First-principles data

formula	case	theory	result
the transition state for diffusion of H into the stepped Ir(211) surface	the most weakly bound atom of an adsorbed layer of 15.1 H atoms/nm² (11 per cell), with the others left on the surface, between its most stable site up to 2.15 Å deep and that 2.15 to 4.3 Å deep	rev-vdW-DF2	lower of the two H vibrational frequencies perpendicular to the path (host atoms fixed) 1618 cm^-1; upper transverse-mode frequency of hydrogen in the rigid-lattice approximation 1657 cm^-1
interstitial H atom beneath the Rh(100) surface	H coverage 15.5 atoms/nm² (9 per cell), most weakly bound atom at its most stable site 2.15–4.3 Å below the surface, the rest staying adsorbed	rev-vdW-DF2	lowest of the three H normal-mode frequencies in a rigid host 604 cm^-1; H vib. freq. (fixed host, 2nd highest of 3 modes) 630 cm^-1; wavenumber ν̃ of the highest of three localised hydrogen vibrations in a static lattice 638 cm^-1